DFT results

Q: What does SevenNet-l3i5 (machine-learned potential) give for a (110) slab of La1 Nb2 O6 (C2/m) (7.3 Å thick film)?
A: The surface energy per unit area is 0.6 J/m².

Q: What does rVV10 give for Hf6 Mn1 Sn2 (P-62m)?
A: The average DOS within approximately ±0.4 eV of the Fermi level is 0.883 states/eV per atom.

Q: What does hybrid DFT (HSE06) give for a neutral vacant Y site (VY) (next to 3 S and 3 Se) in S2 Se1 Y3 (P-3m1) (24-atom supercell)?
A: The average DOS within approximately ±0.4 eV of the Fermi level is 0.333 states/eV per atom.

Q: What does DFT (r2SCAN) give for Al1 As4 Ga1 In2 O2 Rb4 (P1) (remark: doubtful)?
A: The hole effective mass mh* harmonically averaged over directions is 0.430 m₀.

Q: What does DFT (PBEsol) give for a neutral vacant Ca site (VCa) (site 1 of 3) in Ca5 Ge1 Pd2 (Fmmm) (32-site supercell, all Δμ = 0 relative to the elemental phases) (remark: doubtful: a label or description may not fit the structure that was computed)?
A: The formation energy E_f is 1.3 eV.

Task: estimate the HSE03 result for a (110)-oriented film of Cu2 Hf3 Rh1 (thickness ≈ 9 Å, indexed as {110} in the underlying cubic cell).
Answer: computed band gap 0.0 eV

Q: What does optB86b-vdW give for a (110) slab of Fe1 Ta1 Ti2 (P4/mmm) (12.6 Å thick film)?
A: The vacuum work function is 4.4 eV.

Task: estimate the DFT (r2SCAN) result for Ta4IrRuAl6 (P-3m1).
Answer: formation energy -0.6 eV atom⁻¹

Task: estimate the DFT (r2SCAN) result for the (110) surface of Co2Pd2Ni (I4mm) (5.5 Å film).
Answer: average DOS within approximately ±0.2 eV of the Fermi level 0.900 states/eV per atom, spin polarisation near the Fermi level -66.81 % and maximum site-projected spin moment 2.199 Bohr magnetons

Task: estimate the optB88-vdW result for Ag5Cu4 (P31m).
Answer: average DOS within approximately ±0.4 eV of the Fermi level 0.252 states/eV per atom

Task: estimate the DFT (LDA) result for a sheet of NbTi2Sn2S10 (C2/m) (1 layer).
Answer: average DOS within approximately ±0.2 eV of the Fermi level 0.179 states/eV per atom

Task: estimate the DFT (r2SCAN) result for Sb incorporated on the Hg sublattice (SbHg) in Hg1 Se1 Te4 Zn4 (R3m) (site fraction 1/4).
Answer: a 4.297 Å, c 54.52 Å, mean dopant–neighbour distance over the 4 closest atoms 2.985 Å and change in average atomic volume 1.380 %